Simulation summary

With r2SCAN, we obtain for cubic Laves phase YCo2 (space group Fd-3m) a density ρ of 7.44 g/cc, an energy relative to competing phases of 51 meV/atom, an E_coh per atom of 4.61 eV atom⁻¹ and a DOS at the Fermi level of 1.05 per eV per atom.

With r2SCAN, we obtain for the (110) facet of GaF3 (gallium fluoride) (space group Pm-3m) a VBM depth below vacuum of 10.6 eV.

With r2SCAN, we obtain for SnGe3W4O16 (space group R3) a computed bandgap of 3.9 eV.

Calculations on the (100) facet of V4N5 (space group I4/m) with r2SCAN yield a WF of 4.5 eV.

Calculations on Lu3NbO7 (space group P1) with r2SCAN yield a mean atomic volume of 12 Å^3/atom.

With r2SCAN+rVV10, we obtain for 2H-tungsten sulfoselenide a shear modulus of 41 GPa and a Young's modulus E of 99 GPa.

With r2SCAN, we obtain for Heusler Fe2TiSn (space group Fm-3m) a computed bandgap of 0.0 eV.

With r2SCAN, we obtain for the (011) facet of LiSrLa3ZnSb2O12 (space group P2_1) a γ_surf of 1.0 J m⁻².